DFT results

formula, space group, system, method, remark, principal ¹³⁹La hyperfine coupling of smallest magnitude [MHz], intermediate-magnitude principal value of the HFC tensor A(¹³⁹La) [MHz], principal ¹³⁹La hyperfine coupling of largest magnitude [MHz]
hexagonal La2O3, P-3m1, "Al on La's site next to a vacancy of O, charge +1, spin 1/2, on the O site with 6 La at a mean 2.73 Å, about Cs symmetry, nucleus: La with 7 O at 2.35 to 2.77 Å, 3.82 Å from the atom with the most spin, mean of 2 alike", hybrid DFT (HSE06), the isotropic part lacks core polarization, 14.0, 14.2, 14.7